DFT results

With r²SCAN+rVV10, we obtain for rhombohedral SrCN2 (01-12) covered by rhombohedral NaScO2 (0001) a work of separation of 0.77 J/m², a shortest distance across of 2.32 Å and an interface dipole of -2.39 eV.

With r²SCAN+rVV10 with HSE06 band edges, we obtain for an Ag (111) coating on corundum-type Al2O3 (0001) an electron barrier of 5.30 eV. In the lab, Ag on Al2O3 shows a Schottky barrier for electrons of 2.71 eV (film, 77 K, 2.5 nm thermally grown AlOx tunnel barrier, Fowler-Nordheim tunnelling onset).

Calculations on rhombohedral RbNdS2 (0001) covered by hexagonal Ta2GaC (0001) with r²SCAN+rVV10 yield a shortest distance across of 3.76 Å and an interface dipole of 2.29 eV.

With HSE06, we obtain for Sb-for-Ge/Si substitution at the NiSi0.5Ge0.5(010)/Si0.5Ge0.5(001) heterointerface (1.62×10¹⁴ per cm²) (remark: the reference site may not be converged; an idealized interface; the same calculation in r2SCAN failed its lab check) a segregation energy (from the interior of Si0.5Ge0.5) of -0.94 eV, a segregation energy (from the interior of NiSi0.5Ge0.5) of -0.50 eV and a partition energy (inside NiSi0.5Ge0.5 less inside Si0.5Ge0.5) of -0.44 eV.

Calculations on crystalline Ti3Ir on a-Al2O3, with 2 interfacial O atoms per nm² with r2SCAN (remark: a learned potential made the glass) yield a work function of the parted electrode of 4.114 eV and a unrelaxed work of separation of 3.561 J/m².

With HSE06 + spin-orbit coupling, we obtain for Zn0.4375Cd0.5625Se/In0.5625Al0.4375As0.125P0.4375Sb0.4375 on InP(110) a hole barrier from the first layer into the second of -1.128 eV, a calculated first layer's gap of 1.684 eV and a calculated second layer's gap of 1.283 eV.

Calculations on the interface of In0.1875Al0.8125As with In0.25Al0.75As0.3125P0.6875, pseudomorphic on GaAs(001) with HSE06 + spin-orbit coupling yield an electron barrier from the first layer into the second of -0.131 eV, a hole barrier from the first layer into the second of 0.312 eV, a calculated first layer's gap of 1.848 eV and a calculated second layer's gap of 2.029 eV.

With r²SCAN with HSE06 band edges, we obtain for a film of NbPtSi on Si (111) (remark: this method failed its lab check) an electron barrier of 0.42 eV and a hole barrier of 0.70 eV.

Calculations on a film of VRh3 on BP (001) with r2SCAN yield an interface energy of 1.19 J/m².

With HSE06 + spin-orbit coupling, we obtain for the interface of In0.5Al0.0625Ga0.4375P with In0.5Al0.4375Ga0.0625P, pseudomorphic on GaAs(110) a hole barrier from the first layer into the second of 0.187 eV and a calculated first layer's gap of 2.014 eV.

With r²SCAN+rVV10, we obtain for tetragonal CuGaS2 (110) covered by cubic CoSi (110) (remark: this method failed a lab check: work of separation) a work of separation of 1.10 J/m².

Calculations on a Fe (110) coating on PtCoO2 (01−12) with r²SCAN+rVV10 yield a work of separation of 3.44 J/m², a work of adhesion (at most twice the metal's surface energy) of 3.44 J/m², a contact angle of 78 degrees and a spacing of 1.62 Å.